First-principles data

Formula  Symmetry  Functional  Remark  Alloy formation enthalpy from the Pm parent compounds SnSi$_6$C and SnGe$_6$C [meV per atom]
SnSiGe5C  Pm  DFT (LDA)  doubtful: it includes the strain energy of another functional's geometry  13.35